Simulation summary

Crystal & Case & Method & Remark & Result \\
\hline
a-InGaZnO4 (cooling rate 270 K/ps) & O atom (bonded to 1 In, 1 Ga and 1 Zn at 1.84 to 2.02 Å), quenched structure 7, no defects & HSE06 on r²SCAN geometries & such values missed their lab check; a learned potential made the glass & ¹⁷O quadrupole coupling C_Q (eQV_zz/h) 5.23 MHz \\
amorphous In-Ga-Zn-O (In:Ga:Zn = 3:1:2) & O atom (bonded to 2 Ga and 1 Zn; 2.26 Å from the defect) at interstitial H (charge +1; as a hydroxyl; nearest metals Zn at 2.4 Å, In at 2.5 Å, Ga at 2.6 Å, Ga at 2.9 Å and In at 2.9 Å) & r2SCAN & such values missed their lab check; a learned potential made the glass; includes a lasting rearrangement of the glass & ¹⁷O quadrupole coupling C_Q (eQV_zz/h) 5.26 MHz; electric-field-gradient (EFG) asymmetry η 0.11 \\
amorphous InZnO_x (In/Zn = 1/3) & O atom (bonded to 4 Zn; 3.94 Å from the defect) at interstitial H (charge +1; as a hydroxyl; nearest metals Zn at 2.4 Å, Zn at 2.5 Å, Zn at 2.5 Å, Zn at 2.5 Å and In at 2.6 Å) & LAK on r²SCAN geometries & such values missed their lab check; a learned potential made the glass & ¹⁷O quadrupole coupling C_Q (eQV_zz/h) -2.03 MHz \\
amorphous InGaO_x (In/Ga = 3/1) & O atom (bonded to 3 In and 1 Ga; 2.64 Å from the defect) at an O vacancy (charge +2; the missing O was bonded to 1 In and 2 Ga; nearest metals Ga at 2.1 Å, In at 2.3 Å, Ga at 2.8 Å, In at 3.4 Å and Ga at 3.4 Å) & r2SCAN & such values missed their lab check; a learned potential made the glass; includes a lasting rearrangement of the glass & ¹⁷O quadrupole coupling C_Q (eQV_zz/h) 2.85 MHz; electric-field-gradient (EFG) asymmetry η 0.70 \\
amorphous InGaO_x (In/Ga = 1/1) & O atom (bonded to 2 In and 1 Ga at 1.86 to 2.22 Å), quenched structure 4, no defects & LAK on r²SCAN geometries & such values missed their lab check; a learned potential made the glass & ¹⁷O quadrupole coupling C_Q (eQV_zz/h) 2.72 MHz \\
amorphous GaZnO_x (Ga/Zn = 1/2) & O atom (bonded to 2 Ga and 1 Zn at 1.84 to 1.95 Å), quenched structure 1, no defects & HSE06 on r²SCAN geometries & such values missed their lab check; a learned potential made the glass & ¹⁷O quadrupole coupling C_Q (eQV_zz/h) 5.03 MHz \\
amorphous In-Ga-Zn-O (In:Ga:Zn = 4:2:3) & O atom (bonded to 3 In and 1 Zn; 2.97 Å from the defect) at an O vacancy holding one H (charge -1; as H on metal; the missing O was bonded to 1 In, 1 Ga and 2 Zn; nearest metals Zn at 1.6 Å, In at 2.0 Å, In at 2.2 Å, Zn at 2.3 Å and Ga at 3.0 Å) & r2SCAN & such values missed their lab check; a learned potential made the glass; it may ionize in a larger cell; metals trap two of the electrons, and in HSE06 such forms are almost never as stable as charge +1 & ¹⁷O quadrupole coupling C_Q (eQV_zz/h) 2.86 MHz; electric-field-gradient (EFG) asymmetry η 0.44 \\
amorphous In-Ga-Zn-O (In:Ga:Zn = 1:1:4) & O atom (bonded to 1 In, 1 Ga and 2 Zn at 1.87 to 2.41 Å), quenched structure 2, no defects & r²SCAN with semicore states & such values missed their lab check; a learned potential made the glass & ¹⁷O quadrupole coupling C_Q (eQV_zz/h) 3.87 MHz \\